Calculated properties

| formula | system | method | remark | ΔE_mix vs. isostructural 2D Al2SeS and 2D Ga2SeS [meV/atom] |
|---|---|---|---|---|
| AlGaSeS | 2D slab | PET-OMat-S (machine-learned potential) | doubtful: the cell and its end members may not have kept one structure | -27.32 |